Task: estimate the harmonic transition-state theory on RPBE//rev-vdW-DF2 result for the loss of one F atom from adsorbed AlH2F to the Ru(0001) surface, leaving AlH2* and F*.
Answer: log10(k_f/s⁻¹) at 200 °C -9.0, log10(k_f/s⁻¹) at 300 °C -5.1, log10(k_f/s⁻¹) at 400 °C -2.4, common logarithm of the rate constant of the back reaction in s⁻¹ per site, at 300 °C and unit coverages 11.7 and common logarithm of the reaction probability per molecule striking the surface from the gas at 300 °C 0.0

Q: What does HSE06 on r2SCAN geometries give for an O atom (bonded to 3 Ga at 1.81 to 1.96 Å) in amorphous Ga2O3 (defect-free, quenched sample 1) (remark: such values missed their lab check; a learned potential made the glass)?
A: The ¹⁷O QCC (C_Q) is 6.26 MHz.

Task: estimate the r2SCAN result for Si substituting for Al at the coincidence interface of NiAl(110) with Si-terminated 3C-SiC(111) (most stable site, one solute atom per 1.16 nm², matched at 10:14 surface cells, rotated by 10.9°, SiC strained by 1.4% and -0.6%) (remark: an idealized interface, with no sites tried inside the SiC).
Answer: closest Si-Ni separation at the solute atom 2.36 Å, distance between the silicon solute and its closest silicon neighbor 2.39 Å, closest Si-Al separation at the solute atom 2.82 Å, Bader charge on the Si solute atom -0.13 e and silicon solute atomic volume from Voronoi analysis 12.8 Å³

Task: estimate the r2SCAN+rVV10 result for a freestanding (111)-oriented monoclinic ZrO2 (P21/c) thin film with a thickness of 5 cation layers (HF adsorbed on both faces, 1 per 49 Å² on each) (remark: not checked against measurements; sensitive to the arrangement of H; the k-mesh can miss a band edge).
Answer: mean electron affinity χ of the two faces, referenced to the bulk conduction band minimum 3.50 eV

Task: estimate the ωB97X-D3(BJ) result for gaseous RhFCl⁺ (triplet, cation of: chlorofluororhodium) (remark: a ground state's spin is unsure).
Answer: energy of zero-point vibrations 0.093 eV

Task: estimate the B2GP-PLYP-D3(BJ)//ωB97X-D3(BJ) result for FeCl(CO) → Fe(CO) + Cl (gas phase) (remark: not checked against measurements; spin-contaminated; a ground state's spin is unsure).
Answer: 0 K bond dissociation energy 4.40 eV

Q: What does ωB97M-V with measured sublimation enthalpies and rev-vdW-DF2's formation energy of the solid give for the reaction Ti(N(CH3)2)2Cl2(g) + 5/4 Al(CH3)3(g) → TiAl(s) + 1/4 Al(CH3)Cl2(g) + 2 CH3NCH2(g) + 3/2 CH3Cl(g) + 2 CH4(g) (remark: this method missed its lab check)?
A: The heat of reaction at 298 K (ΔH) is 3.01 eV.

Task: estimate the r2SCAN+rVV10 on rescaled r2SCAN geometries result for interstitial P in NiSi in Pnma (P takes a site of Ni and pushes that atom out, under 1 bar each of PH3 and H2, if no compound forms) (remark: not checked against measurements).
Answer: log10 of the phosphorus solubility (atoms per host atom) at 100 °C -34.3, log10 of the phosphorus solubility (atoms per host atom) at 400 °C -18.8 and log10 of the phosphorus solubility (atoms per host atom) at 800 °C -11.5